| Formula | Space group | Case | Theory | Remark | Result |
|---|---|---|---|---|---|
| Ti6Y2N | P-3m1 | - | PET-OMAD-S (machine-learned potential) | without LO-TO splitting | highest zone-center phonon 573 cm-1 |
| ordered GaTe0.5S0.5 | P-6m2 | P3m1 configuration, 0% heteroatomic pairs | PET-OMAD-S+D3(BJ) (machine-learned potential) | - | formation energy -0.43 eV/atom |